Computed values

crystal	symmetry	case	theory	remark	result
hexagonal Ta5C2N3	P-6m2	-	PBEsol	-	electronic DOS in a window of about ±0.4 eV centered on the Fermi energy 0.433 states/eV per atom
orthorhombic NiZnAl4	Fddd	-	HSE06	-	electronic DOS in a window of about ±0.4 eV centered on the Fermi energy 0.251 states/eV per atom
Mn3Fe4	Fmm2	Co substituting for Mn (next to 2 Fe and 6 Mn), 16.7% Co	PBEsol	doubtful	cell parameter a 2.780 Å; b lattice parameter 3.924 Å; c 27.76 Å; ⟨d_NN⟩ (dopant site, 8-fold coordination) 2.417 Å; ΔV/V (per-atom volumes) 1.076 %
MoCo2	-	thin film exposing the (001) face, about 8 Å thick ({0001} on the underlying hexagonal axes), with Ni for the outermost Co	r2SCAN	-	net magnetic moment μ 0.28 μB per atom
trigonal Zr8In2C3N3	P-3m1	neutral zirconium vacancy (next to 6 N), 48-atom cell	r2SCAN	-	electronic DOS in a window of about ±0.4 eV centered on the Fermi energy 0.298 states/eV per atom
orthorhombic AuCu4Sn3	Pmm2	silver atom occupying a gold lattice site, 1 in 4	PET-MAD-S 1.6 (machine-learned potential)	-	substitution energy 0.29 eV
Ni3PtSi4Ge4	I4/mmm	-	MACE-MPA-0 (machine-learned potential)	-	bulk modulus B 132 GPa
orthorhombic ordered TaPtSi0.5Ge0.5	Pmn21	-	BLYP	doubtful: it includes the strain energy of another functional's geometry	ΔE_mix vs. Pnma TaPtSi and Pnma TaPtGe 4.330 meV/atom
Ba4SrTe5	R-3m	-	r2SCAN	-	cell parameter a 4.943 Å; c 60.59 Å
triclinic CsSnGaF6	P1	neutral interstitial fluorine, 27-atom cell, from the pure elements	r2SCAN	doubtful: it includes the strain energy of another functional's geometry	formation enthalpy -2.01 eV
SrOsO3	C2/m	(001) surface, 8.2 Å film	HSE06	-	electron affinity 4.16 eV
trigonal Rh7Co2	P-31m	-	PBEsol	not the ground state; without LO-TO splitting	top zone-centre optical mode 258 cm^-1